Calculated properties

## amorphous In-Ga-Zn oxide (In:Ga:Zn = 3:1:2), O atom (bonded to 3 In and 1 Ga; 3.00 Å from the defect) at an O vacancy with one H 2.8 Å away (charge -1; as H on metal; the missing O was bonded to 2 In, 1 Ga and 1 Zn; the metals nearest to the vacant site are In at 1.5 Å, In at 2.1 Å, Zn at 2.2 Å, Ga at 2.2 Å and Ga at 3.4 Å)
HSE06 on r²SCAN geometries results
remark: such values missed their lab check; a learned potential made the glass; metals trap two of the electrons, and in HSE06 such forms are almost never as stable as charge +1; the sign means little, as η is near 1
nuclear quadrupole coupling constant C_Q of ¹⁷O: -1.21 MHz